Simulation summary

Q: What does HSE06 give for a 2D sheet of HfZrTaS₆ (both in-plane lattice constants changed by -1.2%) (remark: doubtful)?
A: The E_vac − EF is 5.3 eV.

Q: What does LDA give for a sheet of TaWS2Se2 (remark: doubtful)?
A: The E_vac − EF is 6.0 eV.

Q: What does r2SCAN give for a 2D sheet of TaSSe (using the MoSSe cell parameters) (remark: doubtful)?
A: The E_vac − EF is 5.7 eV.

Task: estimate the PBEsol result for a 2D sheet of TaMoS₂Se₂ (remark: doubtful).
Answer: E_vac − EF 5.8 eV